Calculated properties

step with initial state cyclo[C(CH(CH3)2)CH2CH2CH(CH3)CH2CH2]* and final state cyclo[C(CH(CH3)2)CH2CH2CH(CH3)CH2CH]* + H* on Ru (0001) by optB88-vdW//rev-vdW-DF2 (remark: not checked against measurements) => ΔE_rxn (species adsorbed separately) -0.64 eV